Simulation summary

Calculations on a B substitutional on Si in α-quartz silica (spin-1 center in the +1 charge state, symmetry close to C2) with HSE06 (remark: a lower, rearranged state exists; HSE06, which gave the structure, may spread the hole too far) yield a total boron spin population of -0.04 electrons, a total oxygen spin population of 2.05 electrons and a total silicon spin population of -0.01 electrons. With DD-PBE0 on HSE06 geometries, we obtain for B in an interstitial position in silicon (q = 0, S = 1/2, approximate Cs symmetry) (remark: this charge is never the stable one) a total boron spin population of 0.32 electrons and a total silicon spin population of 0.68 electrons. With r2SCAN on HSE06 geometries, we obtain for a pair made of interstitial C and a B substitutional on Si in 4H-silicon carbide (4H phase, S = 1/2 center at the Si h site, net charge 0 e, local symmetry close to Cs) a total boron spin population of -0.01 electrons, a total carbon spin population of 0.79 electrons and a total silicon spin population of 0.22 electrons. Calculations on a pair made of a Si vacancy defect and a B substitutional on Ge in zinc-blende SiGe (ordered alloy, charge state 0, S = 1/2, approximately Cs symmetry) with PBEsol on HSE06 geometries yield a total boron spin population of 0.01 electrons, a total germanium spin population of 0.64 electrons and a total silicon spin population of 0.35 electrons. Calculations on a pair made of interstitial N and a B substitutional on Ga in gallium nitride (q = 0, S = 1/2, approximate Cs symmetry) with PBEsol on HSE06 geometries yield a total boron spin population of 0.01 electrons, a total gallium spin population of 0.07 electrons and a total nitrogen spin population of 0.93 electrons. With PBEsol on HSE06 geometries, we obtain for a pair made of a C substitutional on Si and a B substitutional on Si in β-silicon nitride (+1 charge state, spin-1, near-Cs symmetry) a total boron spin population of -0.01 electrons, a total carbon spin population of 0.01 electrons, a total nitrogen spin population of 1.96 electrons and a total silicon spin population of 0.05 electrons. Calculations on a vacancy of N in BN in F-43m (charge 0, spin 1/2, about D2d symmetry) with PBEsol on HSE06 geometries yield a total boron spin population of 0.84 electrons and a total nitrogen spin population of 0.16 electrons.